r2SCAN+rVV10 run on hexagonal ZrSb [P6₃/mmc, hexagonal] finished: unscreened plasma energy of free electrons = 2.54 eV, least unscreened plasma energy over polarisations = 2.09 eV, lowest plasmon = 16.66 eV, sunlight absorbed by an opaque piece = 48 %, daylight through a 10 nm film = 33 %, width of hyperbolic range = 0.00 eV
r2SCAN meta-GGA run on tetragonal Pd₆GaAs [P4/mmm, tetragonal] finished: unscreened plasma energy of free electrons = 2.22 eV, least unscreened plasma energy over polarisations = 2.00 eV, plasmonic quality −ε1/ε2 at 633 nm = 0.08, sunlight absorbed by an opaque piece = 36 %, daylight through a 10 nm film = 12 %, width of hyperbolic range = 0.00 eV
r2SCAN meta-GGA run on Pd8Bi4S [Pmm2] finished: unscreened plasma energy of free electrons = 3.49 eV, least unscreened plasma energy over polarisations = 1.79 eV, lowest plasmon = 13.91 eV, plasmonic quality −ε1/ε2 at 633 nm = 0.29, sunlight absorbed by an opaque piece = 36 %, daylight through a 10 nm film = 23 %
r2SCAN+U run on orthorhombic Ni(O₂)F [C222₁, orthorhombic] finished: unscreened plasma energy of free electrons = 1.56 eV, least unscreened plasma energy over polarisations = 1.33 eV, lowest plasmon = 1.98 eV, width of clear window above plasmon = 0.00 eV, sunlight absorbed by an opaque piece = 64 %, daylight through a 10 nm film = 84 %